First-principles data

CsRbCaMgSb2 (space group Pmm2) (1/1 superlattice) was studied in r2SCAN meta-GGA, where its volume equals 39.0 Å³ per atom.
α-MnSe was studied in WC (remark: not the ground state), where its density of states within about 0.4 eV of the Fermi level equals 0.650 states/eV per atom, its spin polarisation near the Fermi level equals -29.67 % and its largest spin moment on one atom equals 3.878 μB.
Within r2SCAN meta-GGA, Ni4Si (space group Cmmm) (remark: doubtful: two programs disagree under PBEsol) is found to have an extinction coefficient at 589 nm of 3.395.
Sr3Ca3SeTeS4 (space group C2) (2/2 superlattice) was studied in PET-OMat-S (machine-learned potential), where its volume equals 27.7 Å³ per atom.
Hf2Zr2MnFe3 (space group P4/mmm) (4/4 superlattice) was studied in DFT (PBEsol), where its volume equals 15.1 Å³ per atom.
Within rSCAN, TaNbMn2Ni4 (space group P4/mmm) (1/1 superlattice) is found to have a density of states within about 0.4 eV of the Fermi level of 0.652 states/eV per atom, a spin polarisation near the Fermi level of -48.74 % and a largest spin moment on one atom of 2.999 μB.
HfZrNi2Au2Si4 (space group P-4m2) (1/1 superlattice) was studied in DFT (PBEsol), where its elastic Debye temperature equals 330.6 K.
Au6CuPdIn2 (space group P3m1) (2/2 superlattice) was studied in r2SCAN meta-GGA, where its density equals 13.43 g/cm³, its mean distance to the nearest neighbour equals 2.687 Å, its lattice constant a equals 4.496 Å, its lattice constant c equals 22.34 Å, its mean distance from Cu to its 11 nearest neighbours equals 2.931 Å and its mean distance from Pd to its 11 nearest neighbours equals 2.978 Å.